Calculated properties

PBEsol predicts that tetragonal V5Mo4 in I4/mmm has a density of electronic states g(E) within roughly 0.4 eV on either side of the Fermi level of 0.916 states/eV per atom.
N12 gives hexagonal Hf4ZnN3 in P63/mmc a density of electronic states g(E) within roughly 0.4 eV on either side of the Fermi level of 0.361 states/eV per atom.
HSE06 gives neutral W_{Cr} in orthorhombic WCr2BiO8 in Cmmm (cell size N_atoms = 24) a density of electronic states g(E) within roughly 0.4 eV on either side of the Fermi level of 0.040 states/eV per atom, a spin polarization near the Fermi level of -46.41 %, a net spin magnetisation per cell of 8 Bohr magnetons and a maximum atom-resolved spin moment of 2.539 Bohr magnetons.
r2SCAN+rVV10 predicts that monoclinic WV3SeTe7 in Cm has a density of electronic states g(E) within roughly 0.4 eV on either side of the Fermi level of 0.274 states/eV per atom, a spin polarization near the Fermi level of 32.24 % and a maximum atom-resolved spin moment of 1.257 Bohr magnetons.
r2SCAN predicts that orthorhombic Sc2Ir3RuAs4 in C222 has a density of electronic states g(E) within roughly 0.4 eV on either side of the Fermi level of 0.495 states/eV per atom.
mBEEF predicts that tetragonal Ti2TaNbAl11Hg in P4/mmm has a density of electronic states g(E) within roughly 0.4 eV on either side of the Fermi level of 0.424 states/eV per atom.
PBEsol gives neutral Rh_{Zr} in orthorhombic Zr2TiRh3 in Immm (cell size N_atoms = 36) a density of electronic states g(E) within roughly 0.4 eV on either side of the Fermi level of 0.603 states/eV per atom.
r2SCAN+SOC predicts that tetragonal Fr2KCdF6 in I4/m has a density of electronic states g(E) within roughly 0.4 eV on either side of the Fermi level of 0.636 states/eV per atom.